Calculations on Ga3TlSr2P4 (Cm) with PET-MAD-S 1.6 (machine-learned potential) yield a bulk modulus of 57 GPa.

With DFT-PBEsol, we obtain for SrPb2Te3 (P-3m1) (remark: doubtful) an ε_∞ (isotropic average) of 13.89, an average κ_L at 300 K of 1.399 W m-1 K-1, a phonon thermal conductivity perpendicular to the c-axis at 300 K of 1.349 W m-1 K-1, a c-axis lattice thermal conductivity at 300 K of 1.499 W m-1 K-1, a mean κ_lat of the monoisotopic crystal at T = 300 K of 1.403 W m-1 K-1 and a static refractive index n(0) averaged over directions of 3.727.

With DFT-PBEsol, we obtain for InTlRb2Te2 (Pm) a hole eff. mass (directional harmonic avg.) of 0.701 m_0, a Hill shear modulus of 6.08 GPa, a Hill-averaged Young's modulus of 16.07 GPa, a highest zone-center phonon frequency of the computed cell of 126.6 cm⁻¹, a ν_VRH of 0.322 and a polycrystalline P-wave velocity of 2.131 km/s.

Calculations on Mo2TaHfC4 (Cmmm) with SevenNet-l3i5 (machine-learned potential) yield an atomic volume of 11.1 Å³ per atom.

Calculations on Al5HfTaTi (P4/mmm) with DFT-r2SCAN yield a ΔE_f of -0.39 eV per atom.

Calculations on In2ScYN4 (C2/m) (+1.2% (001) biaxial strain) with DFT-PBEsol yield a static relative permittivity of 56.9.

With HSE06+D3, we obtain for Bi4Sb2Se3 (P-3m1) (fixed Bi4As2Se3 cell) a lowest ω_opt(Γ) (< 0 if imaginary) of 23.55 cm⁻¹.

With AM05, we obtain for Ta6Zn2GaAl3 (C2) a calculated energy band gap of 0.00 eV.

With DFT-r2SCAN, we obtain for ThLiNS (R-3m) a lowest ω_opt(Γ) (< 0 if imaginary) of 91.79 cm⁻¹, an ε_∞ (isotropic average) of 5.746, a static refractive index n(0) averaged over directions of 2.397 and an extraordinary minus ordinary refractive index of -0.106.

With SevenNet-0 (machine-learned potential), we obtain for In2Ga3P4Sb (Cm) (fixed Ga3In2As4Sb cell) (remark: without LO-TO splitting) a highest-frequency Γ mode without LO–TO splitting of 297 cm⁻¹.

With GLLB-SC, we obtain for ordered Mg0.75Hg0.25S (Cmmm) a calculated direct gap E_g,dir of 1.147 eV.

With PET-OMat-S (machine-learned potential), we obtain for Sr2IrNi2 (Immm) a Hill shear modulus of 29.36 GPa, a Hill-averaged Young's modulus of 75.78 GPa, a ν_VRH of 0.291, a polycrystalline P-wave velocity of 3.614 km/s, a shear sound speed (polycrystalline) of 1.963 km/s and a Debye temperature from elastic constants of 235.8 K.

With DFT-HSE06, we obtain for SrSi2 (P-3m1) a near-Fermi-level density of states (DOS, window half-width ≈ 0.2 eV) of 0.144 states/eV per atom.

Calculations on ZrHf2Sr2O8 (C2/m) with MACE-MPA-0 (machine-learned potential) yield a bulk modulus of 103 GPa.

Calculations on Zn2OS (I-42d) with DFT-HSE06 yield an atomic volume of 15.4 Å³ per atom.

With DFT-r2SCAN, we obtain for Nb7Ta2 (C2/m) a lattice constant a of 13.64 Å, a b lattice parameter of 4.668 Å, a c lattice constant of 5.489 Å, a crystal density of 10.35 g/cm3, a mean NN distance of 2.838 Å and an interaxial angle β in the conventional cell of 111.8 degrees.